vdW-DF gives the (001) facet of tetragonal Ba4InO [I41/a] (t_film = 9.0 Å) a vacuum work function of 0.39 eV.
HISS predicts that the (11-20) facet of rhombohedral Ti6GaC [R-3] (t_film = 7.7 Å) has a computed VBM–CBM gap of 0.00 eV.
DFT (r2SCAN) gives a Zr_W center in cubic W3Ru [Pm-3n] (1 in every 24 substituted) a near-Fermi-level density of states (DOS, window half-width ≈ 0.4 eV) of 0.901 states/eV per atom.
DFT (r2SCAN) gives monoclinic NiAg2Ir4 [Cm] a volume per atom of 14.4 Å³ per atom.
HSEsol gives trigonal MgSc2SnO6 [P-3m1] a computed VBM–CBM gap of 1.86 eV.
hybrid DFT (HSE06) predicts that KAs4O6Br [P6/mmm] has a computed largest spacing between adjacent energy levels near the Fermi level of 4.216 eV and a computed energy gap between occupied and unoccupied states of 4.216 eV.
DFT (r2SCAN) gives a neutral Au vacancy (site 5 of 5) in PtAu15 [P-6m2] (32-atom cell) a near-Fermi-level density of states (DOS, window half-width ≈ 0.4 eV) of 0.312 states/eV per atom.
MS1 gives a sheet of rhombohedral HfSHBr [R3m] (1L) (remark: doubtful: it includes the strain energy of another functional's geometry) a formation energy from the elements of -1.24 eV atom⁻¹.
SCAN+rVV10 predicts that a neutral Ag_i center in monoclinic Ag2CdSnS4 [Pm] (32-atom cell, chemical potentials of the pure elements) (remark: doubtful: it includes the strain energy of another functional's geometry) has a formation energy E_f of 0.60 eV.
PBEsol+D3 predicts that the (100) surface of MgCd2S2Se [Imm2] (10.4 Å film) has a CBM depth below vacuum of 4.23 eV.
MS-B86bl predicts that the (10-11) facet of hexagonal Au3Ag3Ga [P63/m] (t_film = 7.6 Å) has a near-Fermi-level density of states (DOS, window half-width ≈ 0.2 eV) of 0.406 states/eV per atom.
DFT-PBEsol predicts that monoclinic V7SiAl4C4 [C2/m] (small pair separation) has a near-Fermi-level density of states (DOS, window half-width ≈ 0.4 eV) of 0.525 states/eV per atom and an energy of the pair relative to the two isolated defects of -0.086 eV.
SCAN+rVV10 gives monoclinic HfTiVTa2C5 [Pm] (remark: doubtful: it includes the strain energy of another functional's geometry) a formation energy from the elements of -0.77 eV atom⁻¹.
PET-MAD-S 1.6 (machine-learned potential) gives a neutral F_i center in orthorhombic TiMo3Te8 [Pmm2] (24-atom cell, chemical potentials of the pure elements) (remark: doubtful: it includes the strain energy of another functional's geometry) a formation energy E_f of -1.77 eV.
DFT-PBEsol predicts that a Li_Ag center in tetragonal AgAl4 [I4/mmm] (1 in every 5 substituted) (remark: doubtful) has a near-Fermi-level density of states (DOS, window half-width ≈ 0.4 eV) of 0.336 states/eV per atom.
PET-OMat-S (machine-learned potential) predicts that the (100) surface of EuCuGa3 [I4mm] (4.2 Å film) (remark: not the ground state) has a surface energy per unit area of 0.85 J/m2.